First-principles data

As2Se3 (#12), oxygen interstitial (O_i) / DFT-HSE06 (remark: a further charge may be stable; a lower state may be missing; this method missed its lab check) / highest thermodynamically stable charge state: 0.00 e / lowest stable charge state: -2 e
TeZn, cobalt at the zinc position (Co_Zn) / r2SCAN+rVV10 with HSE06 band edges (remark: this method missed its lab check) / highest thermodynamically stable charge state: 0.00 e / lowest stable charge state: -1 e
cubic SrTiO3 (Pm-3m), Sn on Sr's site / r2SCAN with HSE06 band edges (remark: a further charge may be stable) / highest thermodynamically stable charge state: 2 e / lowest stable charge state: 0.00 e
Si2ON2 (Cmc21), interstitial Mo / r2SCAN with HSE06 band edges (remark: a lower state may be missing) / highest thermodynamically stable charge state: 3 e / lowest stable charge state: -3 e
3C-CSi, rhenium at the carbon position (Re_C) / DD-RSH-CAM (remark: a further charge may be stable) / highest thermodynamically stable charge state: 3 e / lowest stable charge state: 0.00 e
ordered Ga0.125Al0.875N (#8), zirconium at the aluminum position (Zr_Al), chemically ordered alloy, 4b site, 4 N neighbors, mean bond length 1.89 Å / DD-RSH-CAM (remark: a lower state may be missing; a further charge may be stable; this method missed its lab check) / highest thermodynamically stable charge state: 1 e
ordered Hf0.5Zr0.5O2 (#2), hydrogen interstitial (H_i), ordered alloy / DD-RSH-CAM (remark: a lower state may be missing; this method missed its lab check) / highest thermodynamically stable charge state: 1 e / lowest stable charge state: -1 e
GaP, sulfur at the phosphorus position (S_P) / DFT-HSE06 (remark: this method missed its lab check) / highest thermodynamically stable charge state: 1 e / lowest stable charge state: 0.00 e
Cu2O (#224), chlorine interstitial (Cl_i) / r2SCAN with HSE06 band edges (remark: a lower state may be missing) / highest thermodynamically stable charge state: 0.00 e / lowest stable charge state: -1 e
InAl7N8 (Cm), interstitial Cl, an ordered alloy / DD-RSH-CAM (remark: a lower state may be missing; this method missed its lab check) / highest thermodynamically stable charge state: 1 e / lowest stable charge state: -1 e
alpha-As2Te3 (C2/m), interstitial Ru / r2SCAN+rVV10 with HSE06 band edges (remark: a lower state may be missing; a further charge may be stable; this method missed its lab check) / highest thermodynamically stable charge state: 2 e / lowest stable charge state: 0.00 e
MgAl2O4 spinel (Fd-3m), interstitial H / DD-RSH-CAM (remark: a lower state may be missing; this method missed its lab check) / highest thermodynamically stable charge state: 1 e / lowest stable charge state: -1 e